Computed values

Formula & Case & Theory & Remark & Log10 of the equilibrium fractional coverage by the intact molecule, ignoring reactions (250 °C) \\
\hline
amorphous WO3 with 4.1 × 10¹⁴ OH/cm² (model of W native oxide) & butanal adsorbed, at a gas pressure of 10 Pa, in a 1.46 nm² simulation cell & transition-state theory on rev-vdW-DF2//r²SCAN+rVV10 & not checked against measurements; one patch of a glass that a learned potential made & -4.5 \\